First-principles data

Formula	Space group	Case	Functional	Remark	Result
GeSi<sub>2</sub>O<sub>6</sub>	C2	+3% biaxial (001) strain at constant perpendicular cell length	HSEsol	-	calculated E<sub>gap</sub> 6.30 eV
Ta<sub>5</sub>As<sub>6</sub>	P6<sub>3</sub>/mcm	-	DFT-LDA	-	mean density of states in a window of roughly ±0.4 eV centred on E<sub>F</sub> 0.504 states/eV per atom
BN	-	isolated sheet, strained +1.6% along both in-plane axes	GGA-PBEsol	-	mean nearest-neighbour distance 1.469 Å; separation of the outermost nuclei along the surface normal 0.000 Å; minimum distance from N to its nearest neighbors 1.469 Å; d<sub>max</sub> from N to its first coordination shell 1.469 Å
α-quartz SiO<sub>2</sub>	-	+1.5% biaxial strain parallel to (0001)	PBE+D3(BJ)	doubtful	direction-averaged hole mass m<sub>h</sub> (harmonic mean) 2.968 m_e